When the reaction Ru(PhEt)(chd)* → Ru(cyclo[C(CHCH3)CHCHCHCHCH])(chd)* + H* on Ru(0001) precovered with 7.5 O per nm² (1.59 nm² cell, PhEt: ethylbenzene, chd: 1,3-cyclohexadiene) is calculated with r2SCAN+rVV10//rev-vdW-DF2 (remark: the same calculation in rev-vdW-DF2 missed its lab check on clean surfaces' barriers; any barrier to entering the layer is left out), the energy of the transition state relative to the gas-phase reactant is -1.58 eV.
We ran optB88-vdW//rev-vdW-DF2 on CH3OH* dissociation to CH2OH* and H* on the Mo(110) surface at a Cp precoverage of 2.3 nm⁻² (slab area 1.75 × 10⁻¹⁴ cm² per cell) (remark: the same calculation in rev-vdW-DF2 missed its lab check on clean surfaces' barriers; any barrier to entering the layer is left out) and found that its energy of the transition state relative to the gas-phase reactant is 0.04 eV.